First-principles data

1. tetragonal Ga3K (112) (space group I-4m2, #119): DFT (r2SCAN) γ_surf 0.59 J m-2
2. orthorhombic SnCd2O4: DFT (r2SCAN) magnetic moment 0.00 μ_B/atom
3. tetragonal MnCu2SiTe4 (001) (space group I-42m, #121): DFT (r2SCAN) (remark: may be polar) γ_surf 0.53 J m-2
4. tetragonal SrTe3O8 (space group P4_2/m, #84): DFT (r2SCAN) E_f -1.53 eV/atom
5. tetragonal GaFe3Li4O8 (201) (space group P-4m2, #115): r2SCAN+U γ_surf 0.93 J m-2
6. antiperovskite BiSr3N: DFT (r2SCAN) crystal density 5.66 g/cc, energy above the convex hull of competing phases -167 meV/atom, crystal binding energy relative to isolated atoms 3.56 eV/atom
7. Ca2TiSnGe2O10 (space group P-1): hybrid DFT (HSE06) calculated lowest direct bandgap 5.06 eV
8. orthorhombic Zn2Sr (space group Imma, #74): DFT (r2SCAN) magnetic moment 0.00 μ_B/atom
9. Mn2FeGa3 (space group Cmce): DFT (r2SCAN) V/N 13.7 A^3/atom
10. monoclinic CdSbAs (001) (space group C2, #5): r2SCAN+rVV10 γ_surf 0.53 J m-2
11. SbTeSe (space group C2/m): r2SCAN+rVV10 modulus of rigidity 13 GPa, E-modulus 34 GPa
12. VOF2 (space group I4cm): hybrid DFT (HSE06) E_f -2.98 eV/atom
13. tetragonal CoCaN (space group P4_2/mmc, #131): DFT (r2SCAN) E_f -0.70 eV/atom
14. Th2TcAl3 (space group P63/mmc), (10-10) surface: DFT (r2SCAN) work function φ 3.07 eV
15. hexagonal LiCl (space group P6_3mc, #186): the relaxation of a second structure type (r2SCAN+rVV10) calculated KS band gap in the NaCl structure 7.33 eV
16. trigonal VAl2Se4 (space group P-3m1, #164): r2SCAN+rVV10 bulk modulus K 37 GPa